DFT results

Formula; Symmetry; Case; Method; Remark; Result
Ca2AgCu3Sn4; C222; Zr substituting for Ca, 1 in 6; DFT-HSE06; -; electronic density of states near the Fermi level (within about 0.4 eV) 0.302 states/eV per atom
Sr2Pt3AgSn4 intermetallic; P-4m2; neutral missing Sn atom (v(Sn)) (site 3 of 3), 30 atoms/cell; DFT-r2SCAN; -; electronic density of states near the Fermi level (within about 0.4 eV) 0.441 states/eV per atom
chromium platinum arsenide CrPt5As; P4/mmm; neutral missing Cr atom (v(Cr)), 28 atoms/cell; HLE17; -; "electronic density of states near the Fermi level (within about 0.4 eV) 0.739 states/eV per atom; spin polarisation of the electronic states near the Fermi level 40.79 %; total magnetic moment per cell 11.17 Bohr magnetons; highest spin magnetic moment among all atomic sites 3.820 Bohr magnetons"
vanadium gallium carbide V2GaC; P63/mmc; -; DFT-HSE06; -; electronic density of states near the Fermi level (within about 0.4 eV) 0.420 states/eV per atom
FeIr7; Fm-3m; neutral Ir vacancy (site 1 of 3), 32-atom cell; HSE12s; -; "electronic density of states near the Fermi level (within about 0.4 eV) 0.590 states/eV per atom; spin polarisation of the electronic states near the Fermi level 0.78 %; highest spin magnetic moment among all atomic sites 3.941 Bohr magnetons"
Ca2Mg5As3N2; I4/mmm; Si substituting for As (12-fold site), 1 in 12; DFT-r2SCAN; -; electronic density of states near the Fermi level (within about 0.4 eV) 0.396 states/eV per atom
Sc3Cu2Ga3 intermetallic; Cmcm; -; DFT-r2SCAN; -; electronic density of states near the Fermi level (within about 0.4 eV) 0.561 states/eV per atom
Ba2MgAg3Zn4 intermetallic; P-4m2; neutral missing Ag atom (v(Ag)) (4-fold site), 30 atoms/cell; SOGGA; -; electronic density of states near the Fermi level (within about 0.4 eV) 0.582 states/eV per atom
TiPd2Zn intermetallic; I4/mmm; -; DFT-r2SCAN; doubtful: the average over energy may be far from the value at the Fermi level itself, and can even change the other way; electronic density of states near the Fermi level (within about 0.4 eV) 0.726 states/eV per atom
niobium sulfide Nb3S4; P63/m; -; DFT-PBEsol; -; electronic density of states near the Fermi level (within about 0.4 eV) 0.402 states/eV per atom
AsP; P3m1; -; rVV10; -; electronic density of states near the Fermi level (within about 0.4 eV) 0.151 states/eV per atom
calcium palladium silver antimonide Ca2Pd3AgSb4; P-4m2; neutral missing Sb atom (v(Sb)) (site 1 of 3), 30 atoms/cell; r2SCAN+SOC; -; electronic density of states near the Fermi level (within about 0.4 eV) 0.413 states/eV per atom
HfRhPtAl; I-4m2; Sc substituting for Hf, 1 in 8; DFT-r2SCAN; -; electronic density of states near the Fermi level (within about 0.4 eV) 0.300 states/eV per atom
Ru3Co4Ge2Si2; P3m1; Mn substituting for Ru (Mn(Ru)) (7-fold site), substitution level 1/9; DFT-PBEsol; -; "electronic density of states near the Fermi level (within about 0.4 eV) 1.005 states/eV per atom; spin polarisation of the electronic states near the Fermi level -5.27 %; total magnetic moment per cell 4.259 Bohr magnetons; highest spin magnetic moment among all atomic sites 1.708 Bohr magnetons"
cobalt aluminum germanide CoAlGe; P4/nmm; Pb substituting for Ge (Pb(Ge)), substitution level 1/8; DFT-r2SCAN; -; "electronic density of states near the Fermi level (within about 0.4 eV) 0.362 states/eV per atom; spin polarisation of the electronic states near the Fermi level 13.82 %; total magnetic moment per cell 4.761 Bohr magnetons; highest spin magnetic moment among all atomic sites 0.717 Bohr magnetons"
Cu3Zn; C2/m; neutral Cu vacancy (site 3 of 3), 32-atom cell; DFT-HSE06; -; electronic density of states near the Fermi level (within about 0.4 eV) 0.213 states/eV per atom